First-principles data

Rb2AsBr5 (I4mm); SCAN+rVV10; mean atomic volume: 35.2 Å³/atom
ZrRuFeSi (#44); r²SCAN+rVV10; mean atomic volume: 13.8 Å³/atom
K6O2S (P-31m), at 6 GPa; rev-vdW-DF2; mean atomic volume: 22.7 Å³/atom
LiNbFeSn (F-43m); r²SCAN; mean atomic volume: 14.3 Å³/atom
SrHOI (#186), at 1.5 GPa; r²SCAN+D4; mean atomic volume: 21.7 Å³/atom
Rb2Na2MgZn3As4 (#42); BEEF-vdW; mean atomic volume: 26.5 Å³/atom
CsNa2BN2 (#139); GGA-PBEsol; mean atomic volume: 16.4 Å³/atom
ScAlTa2O8 (#44); MS1; mean atomic volume: 11.2 Å³/atom